Calculated properties

crystal & space group & case & functional & remark & E_vac − E_CBM [eV] & measured \\
\hline
Ga2AlP2Sb & - & (11-20) film, about 8 Å thick (on the ordered crystal's own axes) & HSE06@PBE & - & 3.88 & - \\
β-zirconium chloronitride & - & nanosheet, 2L & HSE06 hybrid DFT & - & 4.40 & - \\
VGe₂Sb(112̄0) & #160 & film thickness 3.6 Å & DFT (PBE) & - & 4.40 & - \\
O3-type sodium thiochromite(112̄0) & - & film thickness 7.1 Å & r2SCAN meta-GGA & - & 3.99 & - \\
ordered Sc₀.₇₅Al₀.₂₅N(112̄0) & #166 & film thickness 6.3 Å & DFT-LDA & - & 2.73 & - \\
platinum disulphide & #164 & nanosheet, 4L & DFT (PBEsol) & - & 4.75 & - \\
rutile germanium(IV) oxide(110) & #136 & film thickness 9.4 Å & DFT (PBE) & - & 6.06 & - \\
moly disulfide & - & neutral S_Mo center in a sheet, 36-atom simulation cell, biaxially strained in-plane by -2.4% & HSE06 hybrid DFT & - & 5.01 & - \\
MoSSe & #6 & nanosheet, 1 layer thick & PBE+rVV10L & doubtful & 4.33 & - \\
zinc blende gallium mononitride(110) & #216 & film thickness 9.5 Å & DFT-LDA & - & 4.32 & GaN (P63mc): electron affinity 4.1 eV (n-type) \\
layered hexagonal aluminium nitride(101̄0) & #194 & film thickness 14.3 Å & DFT (PBE) & - & 2.85 & AlN (P63mc): electron affinity 1.9 eV \\
ZrO2 & P42/nmc & (100) surface, 5.4 Å film & r2SCAN meta-GGA & - & 1.92 & ZrO2 (phase not stated): electron affinity 2.07 eV \\